compound & symmetry & theory & result \\
\hline
Nb$_{4}$Pb$_{2}$Sr$_{3}$O$_{15}$ & P3m1 & HSE & formation energy -2.70 eV/atom \\
CuAgBa$_{2}$ & R3m & GGA-PBEsol & density of states within about 0.2 eV of the Fermi level 0.677 states/eV per atom; mean Fermi velocity 3.670 10⁵ m/s; shear modulus (Hill average) 8.22 GPa; Young's modulus (Hill average) 21.43 GPa; elastic constant C11 41.92 GPa; elastic constant C12 17.08 GPa \\